Computed values

Within LAK on r2SCAN geometries, a Zn atom (bonded to 4 O; 3.53 Å from the defect) at interstitial H (charge -1; as H on metal; nearest metals Ga at 1.6 Å, Ga at 2.0 Å, In at 2.6 Å, Zn at 3.5 Å and Zn at 3.5 Å) in amorphous InGaZnO₄ quenched at 270 K/ps (remark: such values missed their lab check; a learned potential made the glass; usually not the lowest form at this charge) is found to have a ⁶⁷Zn quadrupolar coupling constant C_Q of -21.2 MHz.

A Zn atom (bonded to 4 O; to 5 O without the defect; 2.41 Å from the defect) at an O vacancy holding two H (charge +2; as one H on metal and a hydroxyl; the missing O was bonded to 1 In and 3 Zn; nearest metals Zn at 2.0 Å, Zn at 2.3 Å, Zn at 2.4 Å, In at 2.4 Å and Zn at 3.2 Å) in a-InZnO (In:Zn = 1:3) was studied in HSE06 on r2SCAN geometries (remark: such values missed their lab check; a learned potential made the glass), where its ⁶⁷Zn quadrupolar coupling constant C_Q equals -26.6 MHz.

Within DFT-r2SCAN, a Zn atom (bonded to 4 O; 3.19 Å from the defect) at an O vacancy (charge +2; the missing O was bonded to 1 Ga and 3 Zn; nearest metals Ga at 2.1 Å, Zn at 2.2 Å, Zn at 2.3 Å, Zn at 2.7 Å and Zn at 3.2 Å) in a-In–Ga–Zn–O with cation ratio In:Ga:Zn = 2:1:2 (remark: such values missed their lab check; a learned potential made the glass; includes a lasting rearrangement of the glass) is found to have a ⁶⁷Zn quadrupolar coupling constant C_Q of 24.8 MHz and a quadrupolar asymmetry parameter η_Q of 0.25.

Within LAK on r2SCAN geometries, a Zn atom (bonded to 6 O; to 5 O without the defect; 3.54 Å from the defect) at an O vacancy (charge 0; the missing O was bonded to 2 In, 1 Ga and 1 Zn; nearest metals Ga at 1.6 Å, In at 1.8 Å, Zn at 2.3 Å, In at 2.7 Å and In at 3.5 Å) in a-In–Ga–Zn–O with cation ratio In:Ga:Zn = 5:1:6 (remark: such values missed their lab check; a learned potential made the glass) is found to have a ⁶⁷Zn quadrupolar coupling constant C_Q of -22.8 MHz.

Within HSE06 on r2SCAN geometries, a Zn atom (bonded to 4 O; 2.54 Å from the defect) at interstitial H (charge -1; as a hydroxyl; nearest metals In at 2.3 Å, Zn at 2.5 Å, In at 2.6 Å, Zn at 2.8 Å and In at 2.9 Å) in a-In–Ga–Zn–O with cation ratio In:Ga:Zn = 4:2:3 (remark: such values missed their lab check; a learned potential made the glass; metals trap two of the electrons, and in HSE06 such forms are almost never as stable as charge +1; includes a lasting rearrangement of the glass) is found to have a ⁶⁷Zn quadrupolar coupling constant C_Q of 14.5 MHz.

A Zn atom (neighbours O at 2.01, 2.04, 2.05 and 2.33 Å; H at 1.64 Å; nearest metal Zn at 2.67 Å; 1.64 Å from the defect) at interstitial H (charge -1; as H on metal; nearest metals Zn at 1.6 Å, Zn at 1.7 Å, Zn at 2.7 Å, Zn at 3.0 Å and Zn at 3.0 Å) in a-In–Ga–Zn–O with cation ratio In:Ga:Zn = 1:3:6 was studied in HSE06 on r2SCAN geometries (remark: such values missed their lab check; a learned potential made the glass; usually not the lowest form at this charge; the sign means little, as η is near 1), where its ⁶⁷Zn quadrupolar coupling constant C_Q equals -20.7 MHz and its quadrupolar asymmetry parameter η_Q equals 0.88.

A Zn atom (bonded to 4 O; 2.59 Å from the defect) (the higher in coupling of 2 such) at interstitial H (charge -1; as a hydroxyl; nearest metals Zn at 2.3 Å, Zn at 2.3 Å, In at 2.5 Å, Zn at 2.6 Å and Zn at 2.6 Å) in a-InZnO (In:Zn = 1:5) was studied in HSE06 on r2SCAN geometries (remark: such values missed their lab check; a learned potential made the glass; it may ionize in a larger cell; metals trap two of the electrons, and in HSE06 such forms are almost never as stable as charge +1; includes a lasting rearrangement of the glass), where its ⁶⁷Zn quadrupolar coupling constant C_Q equals 30.0 MHz.

Within DFT-r2SCAN, a Zn atom (bonded to 5 O; 3.56 Å from the defect) at an O vacancy holding one H (charge +1; as H on metal; the missing O was bonded to 3 In; nearest metals In at 2.0 Å, In at 2.0 Å, In at 2.2 Å, Ga at 3.5 Å and Zn at 3.7 Å) in a-In–Ga–Zn–O with cation ratio In:Ga:Zn = 3:1:2 (remark: such values missed their lab check; a learned potential made the glass) is found to have a ⁶⁷Zn quadrupolar coupling constant C_Q of 13.7 MHz and a quadrupolar asymmetry parameter η_Q of 0.69.

Within HSE06 on r2SCAN geometries, a Zn atom (bonded to 4 O; 3.60 Å from the defect) at an O vacancy holding one H (charge -1; as H on metal; the missing O was bonded to 4 Zn; nearest metals Zn at 1.1 Å, Zn at 1.6 Å, Zn at 2.2 Å, Zn at 3.2 Å and Zn at 3.3 Å) in a-In–Ga–Zn–O with cation ratio In:Ga:Zn = 1:1:4 (remark: such values missed their lab check; a learned potential made the glass; metals trap two of the electrons, and in HSE06 such forms are almost never as stable as charge +1; includes a lasting rearrangement of the glass; the sign means little, as η is near 1) is found to have a ⁶⁷Zn quadrupolar coupling constant C_Q of 28.2 MHz.

A Zn atom (bonded to 4 O; 3.09 Å from the defect) at interstitial H (charge -1; as a hydroxyl; nearest metals In at 2.5 Å, Zn at 2.7 Å, In at 2.7 Å, In at 2.8 Å and Zn at 3.1 Å) in a-In–Ga–Zn–O with cation ratio In:Ga:Zn = 3:1:1 was studied in DFT-r2SCAN (remark: such values missed their lab check; a learned potential made the glass; it may ionize in a larger cell; metals trap two of the electrons, and in HSE06 such forms are almost never as stable as charge +1), where its ⁶⁷Zn quadrupolar coupling constant C_Q equals 23.6 MHz and its quadrupolar asymmetry parameter η_Q equals 0.21.

Within HSE06 on r2SCAN geometries, a Zn atom (bonded to 4 O at 1.91 to 2.08 Å) (the highest in coupling of 3 such) in a-In–Ga–Zn–O with cation ratio In:Ga:Zn = 2:2:1 (melt-quench model no. 1, without defects) (remark: such values missed their lab check; a learned potential made the glass) is found to have a ⁶⁷Zn quadrupolar coupling constant C_Q of 26.8 MHz.

Within DFT-r2SCAN, a Zn atom (bonded to 4 O; to 3 O without the defect; 2.71 Å from the defect) at an O vacancy holding one H (charge -1; as H on metal; the missing O was bonded to 1 Ga and 2 Zn; nearest metals Zn at 1.8 Å, Zn at 2.1 Å, Zn at 2.7 Å, Zn at 2.7 Å and Ga at 2.9 Å) in a-GaZnO (Ga:Zn = 1:5) (remark: such values missed their lab check; a learned potential made the glass; metals trap two of the electrons, and in HSE06 such forms are almost never as stable as charge +1) is found to have a ⁶⁷Zn quadrupolar coupling constant C_Q of 29.7 MHz and a quadrupolar asymmetry parameter η_Q of 0.65.

Within LAK on r2SCAN geometries, a Zn atom (bonded to 4 O at 1.94 to 2.05 Å) in a-In–Ga–Zn–O with cation ratio In:Ga:Zn = 1:3:2 (melt-quench model no. 4, without defects) (remark: such values missed their lab check; a learned potential made the glass; the sign means little, as η is near 1) is found to have a ⁶⁷Zn quadrupolar coupling constant C_Q of 7.5 MHz.

A Zn atom (bonded to 4 O at 1.95 to 2.05 Å) in a-InZnO (In:Zn = 1:1) (melt-quench model no. 2, without defects) was studied in HSE06 on r2SCAN geometries (remark: such values missed their lab check; a learned potential made the glass), where its ⁶⁷Zn quadrupolar coupling constant C_Q equals 26.8 MHz.

Within LAK on r2SCAN geometries, a Zn atom (bonded to 4 O at 1.92 to 2.13 Å) (the lower in coupling of 2 such) in amorphous In-Ga-Zn oxide (In:Ga:Zn = 2:1:3) (defect-free, quenched sample 2) (remark: such values missed their lab check; a learned potential made the glass; the sign means little, as η is near 1) is found to have a ⁶⁷Zn quadrupolar coupling constant C_Q of -25.9 MHz.

A Zn atom (neighbours O at 1.93, 1.94, 1.98 and 2.06 Å; nearest metal Ga at 3.06 Å; 2.32 Å from the defect) at interstitial H (charge +1; as a hydroxyl; nearest metals Zn at 2.3 Å, Ga at 2.4 Å, Zn at 2.6 Å, Zn at 2.8 Å and Ga at 3.1 Å) in a-GaZnO (Ga:Zn = 2:1) was studied in LAK on r2SCAN geometries (remark: such values missed their lab check; a learned potential made the glass), where its ⁶⁷Zn quadrupolar coupling constant C_Q equals -21.5 MHz and its quadrupolar asymmetry parameter η_Q equals 0.87.